Computed values

At the DFT (r2SCAN) level, trigonal hafnium zirconium bismuth arsenide (HfZr$_3$Bi$_2$As$_2$) (space group P3m1) shows a mean Bader charge (Hf) of 1.57 e, a mean Bader charge (Zr) of 1.51 e, a mean Bader charge (Bi) of -1.22 e and a mean Bader charge (As) of -1.83 e.
At the DFT (r2SCAN) level, tetragonal lanthanum platinum gallium antimonide (La$_2$Pt$_4$GaSb$_3$) (space group P-4m2) shows a mean Bader charge (La) of 1.64 e, a mean Bader charge (Pt) of -1.16 e, a mean Bader charge (Ga) of 0.44 e and a mean Bader charge (Sb) of 0.31 e.